DFT results

1. Sn4TeSSe2 in P4/mmm, 2 + 2 superlattice: DFT (PBEsol) (remark: doubtful: differences from other cells or methods may come from unequal k-meshes, smearings or other settings) volume 28.1 Å³ per atom
2. KNaH2O2 in Pm: MACE-MPA-0 (machine-learned potential) bulk modulus 11 GPa
3. Al2AsBi in P-4m2: r2SCAN+D3(BJ) hole mass (harmonic mean over directions) 0.136 m_e
4. intermetallic PdAuSn8 in C222: r2SCAN meta-GGA volume 24.8 Å³ per atom